First-principles data

alpha-cristobalite SiO2 (101) surface, single silanol coverage 4.9 /nm², reaction O-Ge(OMe)3* + Sb(SiMe3)3 → O-Ge(OMe)2(Sb(SiMe3)2)* + SiMe3(OMe) (ligand swap with a co-reactant; following O-H* + Ge(OMe)4 → O-Ge(OMe)3* + MeOH; the grafted Ge is bonded to one O of the surface), periodic surface cell, 1.63 nm² by r2SCAN+rVV10 (remark: not checked against measurements) → activation barrier from the adsorbed state 0.74 eV, ETS relative to separated reactants -0.01 eV, barrier for the back reaction of the adsorbed products 1.78 eV, energetic span δE, max(Ej − Ei) with state j after state i, desorption included 0.74 eV